Computed values

With r2SCAN, we obtain for CuMnAcH6 (space group P-6m2, hexagonal) a magnitude of ms(Mn) with SOC of 2.48 Bohr magnetons. Calculations on Sc2InAlC (space group P4/mmm) with r2SCAN yield a number of electrons in occupied 3d states per Sc atom of 1.8, a Sc 3d-band center vs. EF (occupied states) of -2.32 eV, a number of electrons in occupied 5s states per In atom of 1.2, an In 5s-band center vs. EF (occupied states) of -5.98 eV, a number of electrons in occupied 5p states per In atom of 2.6 and an In 5p-band center vs. EF (occupied states) of -2.11 eV.